Computed values

Crystal  Space group  System  Theory  Remark  Result
FePd₂Ni₅(100)  I4/mmm, No. 139  9.1 Å film  HSE12s  doubtful: it includes the strain energy of another functional's geometry  surface energy 0.68 J/m2
YNiGa₂  Cmcm, No. 63  -  SOGGA  doubtful: it includes the strain energy of another functional's geometry  energy of formation -0.71 eV/atom
MgZn₇SeTe₇  Cm, No. 8  neutral interstitial tellurium (Teᵢ), 32-atom cell, from the pure elements  PET-OMat-S (machine-learned potential)  -  defect formation energy 2.28 eV
Ag7AuSn  Imm2  -  HSE12s  -  volume 18.4 Å³/atom
Ta₃W₄  I4/mmm, No. 139  -  DFT (PBEsol)  -  lowest optical phonon at the zone centre (negative if imaginary) 71.45 cm⁻¹
ScTiIr(100)  Pnma, No. 62  9.7 Å film  r2SCAN meta-GGA  -  density of states within about 0.2 eV of the Fermi level 0.988 states/eV per atom
In₆GaSb₇  P1, No. 1  neutral vacant indium site (VIn) (site 2 of 6), 28-atom cell, from the pure elements  optB88-vdW  doubtful: it includes the strain energy of another functional's geometry  defect formation energy 1.70 eV
calcium selenate  Cmce, No. 64  vanadium substitutional on selenium, 1 in 4  r2SCAN+D3(BJ)-ATM  -  net spin moment of the cell 1 μB; largest spin moment on one atom 0.596 μB
SrIr₂O₆  P-31m, No. 162  -  r2SCAN meta-GGA  -  net moment 0.23 μB/atom
HfTiN₂  C2/m, No. 12  -  DFT-LDA  -  density of states within about 0.4 eV of the Fermi level 0.385 states/eV per atom
Zn₂SnGeN₄  Pc, No. 7  -  PET-OMat-S+D3(BJ) (machine-learned potential)  -  volume 12.5 Å³/atom
La₃LuNi₄Sn₂  Amm2, No. 38  -  DFT (PBEsol)  -  density of states within about 0.4 eV of the Fermi level 0.692 states/eV per atom; energy of mixing from La2Ni2Sn and Lu2Ni2Sn in the P4/mbm structure 12.65 meV/atom